DFT results

Formula	Symmetry	System	Method	Result
trigonal Ti3S3Se2Te	P3m1	-	HSEsol+SOC	density of states within about 0.2 eV of the Fermi level 0.207 states/eV per atom
cubic YNi4In	F-43m	-	HSE12	density of states within about 0.2 eV of the Fermi level 0.441 states/eV per atom
orthorhombic CuSiSO2	Pmc2_1	pressure: 4 GPa	r2SCAN+rVV10	density of states within about 0.2 eV of the Fermi level 0.290 states/eV per atom; spin polarisation near the Fermi level -71.24 %; largest spin moment on one atom 0.270 μB
tetragonal LaMnFeSi2	I-4m2	-	optB86b-vdW	density of states within about 0.2 eV of the Fermi level 0.561 states/eV per atom; spin polarisation near the Fermi level 13.49 %; largest spin moment on one atom 2.832 μB